Calculated properties

a single Co adatom on Al(111) with Pd in a quarter of its top layer | r2SCAN+rVV10 (remark: functionals disagree on its spin; the added element's arrangement is assumed) | dTS(ad–Al), shortest, lowest-barrier hop: 2.34 Å | height h at the TS of the most favorable hop, above the top atom of the clean surface: 1.69 Å | Hirshfeld spin moment (absolute value) of the diffusing adatom at the top of the lowest hopping barrier: 2.03 μ_B